DFT results

compound & symmetry & system & method & remark & result \\
\hline
scandium titanium antimonide (Sc$_4$TiSb$_5$) & I4/mmm & (001) face, 14.4 Å film & DFT-PBEsol & - & electronic DOS in a window of about ±0.2 eV centered on the Fermi energy 0.367 states/eV per atom \\
intermetallic Pt$_2$Cu & Cmcm & (010) face, 11.5 Å film & DFT-PBEsol & - & electronic DOS in a window of about ±0.2 eV centered on the Fermi energy 1.457 states/eV per atom \\
intermetallic V$_2$Rh$_3$ & Immm & - & DFT-PBEsol & - & electronic DOS in a window of about ±0.2 eV centered on the Fermi energy 1.053 states/eV per atom; Hill-averaged shear modulus G$_H$ 99.62 GPa; polycrystalline Young's modulus (Hill) 264.9 GPa; Poisson's ratio (Hill) 0.330; isotropic aggregate V$_P$ 6.187 km s⁻¹; polycrystalline transverse sound velocity 3.119 km s⁻¹ \\
intermetallic HfNiGa & P-62m & (10-10) face, 17.6 Å film & SG4 & - & electronic DOS in a window of about ±0.2 eV centered on the Fermi energy 0.505 states/eV per atom \\
platinum telluride (PtTe$_5$) & P2/m & - & DFT-HSE06 & - & electronic DOS in a window of about ±0.2 eV centered on the Fermi energy 0.133 states/eV per atom \\
intermetallic CrPd$_3$Au & C2/c & (110) face, 8.6 Å film & DFT-PBEsol & not the ground state & electronic DOS in a window of about ±0.2 eV centered on the Fermi energy 1.121 states/eV per atom; spin polarization ratio near the Fermi energy 59.56 %; maximum site-projected spin moment 3.356 μ_B \\
SrCuZn2Ga & Imm2 & (010) surface, 8.5 Å film & vdW-DF3-opt1 & - & electronic DOS in a window of about ±0.2 eV centered on the Fermi energy 0.665 states/eV per atom \\
Ca2Pd6Si & R-3m & (0001) surface, 20.2 Å film & DFT-HSE06 & - & electronic DOS in a window of about ±0.2 eV centered on the Fermi energy 0.266 states/eV per atom \\